First-principles data

## Cu2Ni2TeO6 (C2/m)
HSE06 results
magnetic moment: 0.4 μB per atom

## VTe2 (R3m)
LDA (VWN) results
remark: doubtful: differences from other cells or methods may come from unequal k-meshes, smearings or other settings
magnetic moment: 0.2 μB per atom

## Fe7Ta (Fm-3m), on the lattice of TaPd7
PBEsol results
magnetic moment: 2.1 μB per atom

## RhCo3Ag3Cu (P-4m2)
WC results
magnetic moment: 0.7 μB per atom

## Mn2CoS2O4 (Cm), -0.8% uniaxial strain along [010]
HISS results
remark: doubtful: the k-mesh, or the interpolation on it, may be too coarse
magnetic moment: 0.7 μB per atom

## CuTmGe (P63mc)
HSE06 results
magnetic moment: 0.7 μB per atom

## BiCrS2 (R-3m)
PBEsol results
magnetic moment: 0.0 μB per atom

## FePt6Ni (P4/mmm)
r²SCAN results
magnetic moment: 0.0 μB per atom

## CrCsTe2 (R3m)
SCAN results
magnetic moment: 0.8 μB per atom

## CoUP2 (I4/mmm)
HISS results
magnetic moment: 0.8 μB per atom

## CrCu2SiSe4 (I-42m)
HSE06 results
magnetic moment: 0.5 μB per atom

## MnAuHf (I4mm), on the lattice of HfPdMn
HSE06 results
magnetic moment: 0.0 μB per atom

## CoPd4In (Cmmm), on the lattice of AuPd4In
PBEsol results
magnetic moment: 0.4 μB per atom

## Ir2RuGe (Fm-3m)
TM results
magnetic moment: 0.6 μB per atom

## Ni3Pu (R-3m)
r²SCAN results
magnetic moment: 1.1 μB per atom

## Sr2VGeO6 (Fm-3m), +0.75% shear strain between [001] and [110]
BLYP results
magnetic moment: 0.1 μB per atom